aqueous reaction in which ClO⁻ oxidizes the silicon–silicon bond of SiHF-Si on an edge of the hydrogen-capped ten-silicon cage representing the silicon (100) face, explicit solvation by 3 extra waters, 1 molar etchant, oxidation in more than one elementary step; ωB97M-V/C-PCM//B3LYP-D4 (remark: this method missed its lab check); Gibbs energy of the reactant complex relative to the separated reactants (25 °C) 27.1 kJ/mol; Gibbs energy of the first transition state relative to the separated reactants (Si-O forms, 25 °C) 36.6 kJ/mol; Gibbs energy of the intermediate relative to the separated reactants (adduct, 25 °C) -12.6 kJ/mol; Gibbs energy of the second transition state relative to the separated reactants (Si-O forms, Si-Si breaks and O-Cl breaks, 25 °C) 18.2 kJ/mol; Gibbs energy of the product complex relative to the separated reactants (25 °C) -468.4 kJ/mol
amorphous In-Ga-Zn oxide (In:Ga:Zn = 1:4:1), O atom (bonded to 1 In and 2 Ga; 3.15 Å from the defect) at an O vacancy holding two H (charge +2; as one H on metal and a hydroxyl; the missing O was bonded to 2 Ga and 1 Zn; nearest metals Ga at 1.8 Å, Ga at 1.9 Å, Zn at 2.6 Å, Ga at 2.9 Å and Ga at 3.7 Å); r²SCAN (remark: not checked against measurements; a learned potential made the glass; without the cell's charged background, about 0.2 eV higher per unit of positive charge; with the core hole its sign may differ); initial-state O 1s binding-energy shift (relative to its element's mean in the defect-free film) 0.39 eV; initial-state O 1s binding-energy shift (relative to the same atom without the defect) 0.14 eV
ferroelectric LiTaO3 [R3c], Be on Li's site; HSE06; distance from the Be atom to its nearest neighbour, O (charge +1) 1.63 Å; displacement of the Be atom from the lattice site (charge +1) 0.54 Å
Al₂O₃/Al₀.₂₅Ga₀.₇₅N(0001) interface with a nearby aluminum vacancy, 0.8 Å into Al₀.₂₅Ga₀.₇₅N from interface 1, Ga-face Al₀.₂₅Ga₀.₇₅N (0001) / Al₂O₃, mixed 3 N, 1 O coordination; r²SCAN (remark: one site in one model; the defect moves or rebonds away from this site; includes a wider rearrangement of the stack; not converged with the cell's size; the same calculation in HSE06 missed its lab check); effective correlation energy U (charge +3) 1.30 eV; effective correlation energy U (charge +2) 0.18 eV